DFT (PBEsol) gives rhombohedral C2NbV2 in #166 a second-order elastic constant C33 of 435.5 GPa, a second-order elastic constant C44 of 103.5 GPa, a ν (Hill average) of 0.264, a polycrystalline longitudinal sound velocity of 8.040 km/s, a S-wave velocity of the polycrystalline material of 4.551 km/s and a Debye temperature from elastic constants of 679.4 K.